Computed values

At the GGA-PBE level, Nb3W3C2N4 (#8) (ε_biax = +1.5% in the (001) plane) shows a density of states within about 0.4 eV of the Fermi level of 0.195 states/eV per atom, an energy relative to the unstrained cell of 9.567 meV/atom and a mean in-plane stress, positive in tension of 9.607 GPa.
At the GGA-PBE level, LuCu4Al8 (I4/mmm) (+0.5% biaxial strain in the (001) plane) shows a density of states within about 0.4 eV of the Fermi level of 0.277 states/eV per atom, an energy relative to the unstrained cell of 0.432 meV/atom and a mean in-plane stress, positive in tension of 1.074 GPa.
According to PBE+SOC, Ru5Rh (#164) (+2.4% biaxial (0001) strain at constant perpendicular cell length) has a density of states within about 0.4 eV of the Fermi level of 1.020 states/eV per atom.
At the GGA-PBEsol level, AgFeO2 (#12) shows a density of states within about 0.4 eV of the Fermi level of 0.751 states/eV per atom and a largest spin moment on one atom of 1.438 μB.
According to GGA-PBEsol, Rh5Ga2As (Pbam) (+1.5% biaxial strain in the (100) plane) has a density of states within about 0.4 eV of the Fermi level of 0.541 states/eV per atom and a mean in-plane stress, positive in tension of 4.381 GPa.
At the AM05 level, Ru2AlO4 (#227) (using the Fe2AlO4 cell parameters) shows a density of states within about 0.4 eV of the Fermi level of 0.525 states/eV per atom, a spin polarisation near the Fermi level of -28.34 % and a largest spin moment on one atom of 0.487 μB.
At the GGA-PBEsol level, Ta2NbTiN4 (#156) (ε_biax = +0.5% in the (0001) plane) shows a density of states within about 0.4 eV of the Fermi level of 0.311 states/eV per atom, an energy relative to the unstrained cell of 1.215 meV/atom and a mean in-plane stress, positive in tension of 3.661 GPa.
At the GGA-PBE level, Cu3V2Sb4 (#194) shows a density of states within about 0.4 eV of the Fermi level of 0.465 states/eV per atom.